Computed values

According to r2SCAN+rVV10, the reaction Si-O + H2 → Si-H + H-O of one molecule with one Si-O bond in H-free a-SiO_xC_y with 9 at.% C (cell composition Si42C10O64) (at one 1.68 Å bond picked for a low product, with the attacked Si bonded to 3 O and 1 C, and the leaving O to 2 Si at an angle of 125° to the bond) (remark: barely checked against measurements; the glass is a bond-switching model; probably about 0.2 eV too low, to judge by coupled cluster on molecules) has a transition-state energy (relative to the free gas and the empty glass) of 1.45 eV and an activation barrier (from the molecule's lowest state beside the bond) of 1.57 eV. According to rev-vdW-DF2//r2SCAN+rVV10, the reaction O-H* + Ru(PhEt)(Et-chd) → O-Ru(PhEt)(Et-chd·H)* (Ru(PhEt)(Et-chd) = (1-ethyl-1,4-cyclohexadiene)(ethylbenzene)ruthenium) at a full inhibitor layer of bis(dimethylamino)dimethylsilane (bound by SiMe2(NMe2)2 + H* → SiC4H12N* + C2H7N; 2.1 per nm²), less one molecule per cell, on amorphous SiO2 with 4.1 OH per nm² (1.45 nm² cell) (remark: not checked against measurements; a spectator ligand has slipped on or left its metal; one patch of a glass that a learned potential made; the reference layer relaxed to a lower form; the slab has a lower form) has a transition-state energy (relative to the separated reactants) of 0.94 eV, an activation barrier (from the adsorbed state) of 1.91 eV and a shift of the transition-state energy by the inhibitor (inhibited less uninhibited surface, each at its best site) of 1.58 eV. At the r2SCAN on r2SCAN+rVV10 geometries level, the reaction Si-Si + NH3 → Si-NH2 + H-Si of one molecule with one Si-Si bond in hydrogenated amorphous silicon carbide (SiC:H) with 42% H (modelled as Si40C44H60) (at one 2.33 Å bond picked as typical, with the attacked Si bonded to 1 H, 1 C and 2 Si, and the leaving Si to 3 C and 1 Si at angles of 99°, 103° and 114° to the bond) (remark: barely checked against measurements; the glass is a bond-switching model; probably about 0.2 eV too low, to judge by coupled cluster on molecules) shows a transition-state energy (relative to the free gas and the empty glass) of 3.04 eV. At the r2SCAN+rVV10 level, the reaction AcOH → OAc* + H* (by O-H scission; AcOH = acetic acid) on bare W(110) slab (1.13 nm² cell) (remark: this method missed its lab check on barriers) shows a transition-state energy (relative to the separated reactants) of -1.13 eV. At the r2SCAN on r2SCAN+rVV10 geometries level, the reaction P-O + H2O → P-OH + H-O of one molecule with one P-O bond in B/P co-doped amorphous silica (3 B and 2 P per 14 Si, Si28B6P4O75 supercell) (at one 1.57 Å bond picked as typical, with the attacked P bonded to 4 O, and the leaving O to 1 P and 1 Si at an angle of 127° to the bond) (remark: barely checked against measurements; the glass is a bond-switching model; other bonds change too; probably about 0.2 eV too low, to judge by coupled cluster on molecules; the highest of 3 saddles; the H passes by way of another atom; a higher saddle may lie on the way) shows a transition-state energy (relative to the free gas and the empty glass) of 1.44 eV. According to HSE06-D3(BJ)//r2SCAN+rVV10, the reaction O-H* + HfCpCl3 → O-HfCl3* + CpH (HfCpCl3 = trichloro(cyclopentadienyl)hafnium) at a full inhibitor layer of bis(dimethylamino)dimethylsilane (bound by SiMe2(NMe2)2 + H* → SiC4H12N* + C2H7N; 1.7 per nm²), less one molecule per cell, on amorphous HfO2 film surface with an areal OH density of 6.7/nm² (1.19 nm² cell) (remark: not checked against measurements; a higher saddle may lie on the way; an unconfirmed saddle; one patch of a glass that a learned potential made; other bonds change too) has a transition-state energy (relative to the separated reactants) of -1.12 eV, an activation barrier (from the adsorbed state) of 0.52 eV and a shift of the transition-state energy by the inhibitor (inhibited less uninhibited surface, each at its best site) of 0.19 eV. According to optB88-vdW//r2SCAN+rVV10, the reaction AlMe3 → AlMe2* + Me* (AlMe3 = trimethylaluminium) at a full inhibitor layer of aniline (bound by aniline + OH* → C6H6N* + H2O; 4.5 per nm²), less one molecule per cell, on amorphous Al2O3 film surface with an areal OH density of 7.2/nm² (1.11 nm² cell) (remark: not checked against measurements; one patch of a glass that a learned potential made; the slab has a lower form) has a transition-state energy (relative to the separated reactants) of -0.61 eV, an activation barrier (from the adsorbed state) of 0.47 eV, a shift of the transition-state energy by the inhibitor (inhibited less uninhibited surface, each at its best site) of 0.57 eV and a reaction energy (from the separated reactants to the adsorbed products) of -1.26 eV. At the rev-vdW-DF2//r2SCAN+rVV10 level, the reaction [CH3O3S]* + MoCl5 → Cl* + [CH3O3S]MoCl4* at a full inhibitor layer of methanesulfonic acid (bound by MeSO3H → CH3SO3* + ½ H2; 5.9 per nm²), less one molecule per cell, on bare Mo(110) slab (1.54 nm² cell) (remark: not checked against measurements; the reference layer relaxed to a lower form; the top may be a constrained point on the way into the layer) shows a transition-state energy (relative to the separated reactants) of -0.53 eV. According to optB88-vdW//r2SCAN+rVV10, the reaction Ru(EtCp)(dmpd) → Ru(EtCp)* + dmpd* (Ru(EtCp)(dmpd) = (2,4-dimethylpentadienyl)(ethylcyclopentadienyl)ruthenium) at a full inhibitor layer of butylphosphonic acid (bound by BuPO3H2 → PC4H10O3* + ½ H2; 5.6 per nm²) on bare TiN(100) slab (1.78 nm² cell) (remark: not checked against measurements; a structure isn't fully relaxed; a surface atom is drawn up, over an unknown barrier; from a constrained structure, not a true saddle; its electronic state is in doubt) has a transition-state energy (relative to the separated reactants) of 10.34 eV, an activation barrier (from the adsorbed state) of 10.95 eV and a shift of the transition-state energy by the inhibitor (inhibited less uninhibited surface, each at its best site) of 10.35 eV. According to PBE0-D3(BJ) on r2SCAN+rVV10 geometries, the reaction Si-O + HCl → Si-Cl + H-O of one molecule with one Si-O bond in amorphous carbon-doped silicon oxide (SiCOH) with a methyl/Si molar ratio of two thirds (represented by Si27C18O45H54) (at one 1.65 Å bond picked for a low transition state, with the attacked Si bonded to 3 O and 1 C, and the leaving O to 2 Si at an angle of 127° to the bond) (remark: barely checked against measurements; the glass is a bond-switching model; probably about 0.2 eV too low, to judge by coupled cluster on molecules) has a transition-state energy (relative to the free gas and the empty glass) of 0.76 eV and an activation barrier (from the molecule's lowest state beside the bond) of 0.97 eV. According to rev-vdW-DF2//r2SCAN+rVV10, the reaction [C4H9O3P]H* + Hf(MeCp)2Me(OMe) → [C4H9O3P]Hf(MeCp)2(OMe)* + CH4 (Hf(MeCp)2Me(OMe) = methoxo(methyl)bis(methylcyclopentadienyl)hafnium) at a full inhibitor layer of butylphosphonic acid (bound by BuPO3H2 → PC4H10O3* + ½ H2; 5.4 per nm²), less one molecule per cell, on bare Cu(111) slab (1.48 nm² cell) (remark: not checked against measurements; the reference layer relaxed to a lower form) has a transition-state energy (relative to the separated reactants) of 2.07 eV, an activation barrier (from the adsorbed state) of 2.60 eV, a reaction energy (from the separated reactants to the adsorbed products) of 1.39 eV and a reaction energy (from the separated reactants to the separated products) of 0.95 eV. At the optB88-vdW//r2SCAN+rVV10 level, the reaction [C5H7O2]* + Mo(NtBu)2(NMe2)2 → NMe2* + [C5H7O2]Mo(NtBu)2(NMe2) (Mo(NtBu)2(NMe2)2 = bis(tert-butylimido)bis(dimethylamido)molybdenum) at a full inhibitor layer of acetylacetone (enol) (bound by Hacac + NH2* → C5H7O2* + NH3; 3.4 per nm²), less one molecule per cell, on amorphous Si3N4 with 4.3 NH2 and 4.3 NH per 100 Å² of surface (1.16 nm² cell) (remark: not checked against measurements; from a constrained structure, not a true saddle; its edge-sharing tetrahedra may be unusually reactive; one patch of a glass that a learned potential made; the slab has a lower form) shows a transition-state energy (relative to the separated reactants) of 3.23 eV. According to r2SCAN on r2SCAN+rVV10 geometries, the reaction Si-O + NH3 → Si-NH2 + H-O of one molecule with one Si-O bond in P-doped silica glass (PSG, atomic P/Si = 1/8, Si32P4O74 supercell) (mean over 3 typical bonds) (remark: barely checked against measurements; the glass is a bond-switching model; probably about 0.2 eV too low, to judge by coupled cluster on molecules; at some sites the attacked bond doesn't fully break; at some sites a higher saddle may lie on the way) has a transition-state energy (relative to the free gas and the empty glass) of 2.14 eV and an activation barrier (from the molecule's lowest state beside the bond) of 2.20 eV. According to r2SCAN+rVV10, the reaction Si-N + H2O → Si-OH + H-N of one molecule with one Si-N bond in Si46N32C26H28 model of a-SiCN:H at 21 at% H (lowest found in a search over such bonds) (remark: barely checked against measurements; the glass is a bond-switching model; this glass's gap and easiest reactions may be those of defects; probably about 0.2 eV too low, to judge by coupled cluster on molecules) has a transition-state energy (relative to the free gas and the empty glass) of -0.02 eV. At the r2SCAN+rVV10 level, the reaction Hf(NMe2)4 → C8H23HfN4* + H* (by C-H scission; Hf(NMe2)4 = tetrakis(dimethylamido)hafnium) at a full inhibitor layer of 3-hexyne (bound by hexyne → C6H9* + H*; 2.6 per nm²) on clean C54-TiSi2(001) (1.57 nm² cell) (remark: not checked against measurements; the slab has a lower form) shows a transition-state energy (relative to the separated reactants) of 1.10 eV, an activation barrier (from the adsorbed state) of 1.78 eV and a shift of the transition-state energy by the inhibitor (inhibited less uninhibited surface, each at its best site) of 3.56 eV. According to optB88-vdW//r2SCAN+rVV10, the reaction HfCp(NMe2)3 → Hf(C5H5)(NMe2)2* + NMe2* (HfCp(NMe2)3 = (cyclopentadienyl)tris(dimethylamido)hafnium) at a full inhibitor layer of iodoethane (bound by EtI → C2H4* + I* + ½ H2; 2.5 per nm²) on bare Ru(0001) (1.57 nm² cell) (remark: not checked against measurements; from a constrained structure, not a true saddle; the inhibitors move aside, over an unknown barrier) has a transition-state energy (relative to the separated reactants) of 1.62 eV, an activation barrier (from the adsorbed state) of 2.62 eV and a shift of the transition-state energy by the inhibitor (inhibited less uninhibited surface, each at its best site) of 3.32 eV. At the r2SCAN+rVV10 level, the reaction O-H* + TiCl4 → O-TiCl3* + HCl on amorphous TiO2 film surface with an areal OH density of 4.1/nm² (1.46 nm² cell) (remark: this method missed its lab check on barriers; a higher saddle may lie on the way; one patch of a glass that a learned potential made) shows a transition-state energy (relative to the separated reactants) of -1.08 eV. According to r2SCAN+rVV10, the reaction Sr-O + H2O → Sr-OH + H-O of one molecule with one Sr-O bond in a-SrTiO3 (lowest found in a search over such bonds) (remark: barely checked against measurements; a learned potential made the glass; probably about 0.2 eV too low, to judge by coupled cluster on molecules; the search is unsure in glasses with a metal; the attacked bond doesn't fully break) has a transition-state energy (relative to the free gas and the empty glass) of -1.09 eV. According to rev-vdW-DF2 on r2SCAN+rVV10 geometries, the reaction Si-Si + NH3 → Si-NH2 + H-Si of one molecule with one Si-Si bond in hydrogenated amorphous silicon, with 10% H (modelled as H12Si108) (at one 2.33 Å bond picked as typical, with the attacked Si bonded to 4 Si, and the leaving Si to 4 Si at angles of 98°, 99° and 102° to the bond) (remark: barely checked against measurements; a learned potential made the glass; other bonds change too; some cells of the glass have a lower form; probably about 0.2 eV too low, to judge by coupled cluster on molecules) has a transition-state energy (relative to the free gas and the empty glass) of 4.42 eV. According to r2SCAN on r2SCAN+rVV10 geometries, the reaction Si-CH3 + HCl → Si-Cl + CH4 of one molecule with one Si-CH3 bond in OSG (SiCOH) with one methyl group per three Si atoms (modeled as Si30C10O55H30) (at one 1.84 Å bond picked as typical, with the attacked Si bonded to 3 O and 1 C, and the leaving C to 3 H and 1 Si at angles of 107°, 113° and 114° to the bond) (remark: barely checked against measurements; the glass is a bond-switching model; probably about 0.2 eV too low, to judge by coupled cluster on molecules) has a transition-state energy (relative to the free gas and the empty glass) of 1.92 eV and an activation barrier (from the molecule's lowest state beside the bond) of 2.14 eV. According to optB88-vdW//r2SCAN+rVV10, the reaction O-H* + Zr(NMe2)4 → O-Zr(NMe2)3* + HNMe2 (Zr(NMe2)4 = tetrakis(dimethylamido)zirconium) at a full inhibitor layer of (dimethylamino)trimethylsilane (bound by SiMe3(NMe2) + H* → SiC3H9* + C2H7N; 3.0 per nm²), less one molecule per cell, on hydroxylated monoclinic ZrO2(-111), with 4.5 bridging OH per nm² (1.33 nm² cell) (remark: not checked against measurements; a higher saddle may lie on the way; an unconfirmed saddle) has a transition-state energy (relative to the separated reactants) of -0.74 eV, an activation barrier (from the adsorbed state) of 0.49 eV and a shift of the transition-state energy by the inhibitor (inhibited less uninhibited surface, each at its best site) of 1.60 eV. At the r2SCAN+rVV10 level, the reaction Si-OH + HCl → Si-Cl + H2O of one molecule with one Si-OH bond in amorphous SiO2 containing one OH for every six silicon atoms (simulated as Si36O75H6) (mean over 3 typical bonds) (remark: barely checked against measurements; the glass is a bond-switching model; probably about 0.2 eV too low, to judge by coupled cluster on molecules) shows a transition-state energy (relative to the free gas and the empty glass) of 0.94 eV and an activation barrier (from the molecule's lowest state beside the bond) of 1.29 eV. At the r2SCAN+rVV10 level, the reaction Hf(NMe2)4 → Hf(NMe2)3* + NMe2* (Hf(NMe2)4 = tetrakis(dimethylamido)hafnium) at a full inhibitor layer of aniline (bound by aniline + OH* → C6H6N* + H2O; 4.2 per nm²), less one molecule per cell, on OH-covered Cu2O(100) (5.6 bridging OH per nm²), a model for native Cu oxide (1.43 nm² cell) (remark: not checked against measurements; the top may be a constrained point on the way into the layer) shows a transition-state energy (relative to the separated reactants) of 1.06 eV.